According to ωB97M-V/SMD//B3LYP-D4, Si-Si bond oxidation by peracetic acid in water (Si cluster model SiH2(OH)-SiH3) (reactants plus 3 explicit H2O, etchant conc. 1 M, multistep oxidative route) (remark: this method missed its lab check) has a Gibbs free energy of association of the separated reactants into the reactant complex at 25 °C of 20.1 kJ/mol, a G(adduct intermediate) − G(separated reactants) at 25 °C of 74.2 kJ/mol, a G_rel of TS2 (Si–O formation, Si–Si and O–O scission, 25 °C, zero at isolated reactants) of 84.6 kJ/mol and a Gibbs free energy change from the separated reactants to the product complex at 25 °C of -523.5 kJ/mol.